First-principles data

a-InGaZnO4 at a low density of 5.53 g/cm³, O atom (bonded to 1 Ga and 2 Zn; 3.72 Å from the defect) at interstitial H (charge +1; as a hydroxyl; nearest metals In at 2.6 Å, In at 2.6 Å, Zn at 2.8 Å, Ga at 3.0 Å and Ga at 3.0 Å) by r²SCAN (remark: such values missed their lab check; a learned potential made the glass) → ¹⁷O C_Q 5.40 MHz, asymmetry η_Q of the quadrupole coupling tensor 0.69
boron-doped Al0.67Sc0.33N, hexagonal BN-like polymorph with planarity enforced, 4.17% cation-site doping, σ = 0, single SQS configuration, Al30Sc16B2N48 by HSE06 on r2SCAN+rVV10 geometries (remark: this method missed its lab check) → theoretical VBM–CBM gap (counting any defect levels) 2.8 eV
a parallel bilayer of H-MoTe2 midway between AbA BcB and AbA CaC stacking, under a vertical pressure of 2 GPa, sites lettered from the bottom, anions in capitals by LDA (remark: not checked against measurements) → H − H(AbA BcB) 48.33 meV per unit cell, perpendicular distance between facing atomic planes of neighbouring layers 3.266 Å
the gas-phase addition MoOCl3 + SiH4 → MoH(SiH3O)Cl3 by CCSD(T)//ωB97X-D3(BJ) (remark: not checked against measurements) → heat of reaction ΔH at 298 K -18.9 kJ mol⁻¹